DFT results

Na2ScInCl6 (space group R3), on the lattice of Na2ScInBr6 by r²SCAN → lowest optical-branch frequency at the BZ center (negative for an imaginary mode) 28.25 cm⁻¹, average high-frequency dielectric constant 2.821, directionally averaged long-wavelength refractive index 1.679, extraordinary minus ordinary refractive index -0.030
La3Sb2Te (space group #164) by SG4 → V/N 33.1 Å³ per atom